{"compound": "Er3NdK4Se8", "space_group": "#166", "method": "r²SCAN+rVV10 shifted to the HSE06 gap", "remark": "4f levels left out", "theoretical onset above band gap [eV]": 0.71, "onset of direct absorption at 10 per μm [eV]": 3.55, "direct absorption at 589 nm [per μm]": 0.00, "efficiency of an ideal solar cell 0.5 μm thick by direct absorption [%]": 2.6}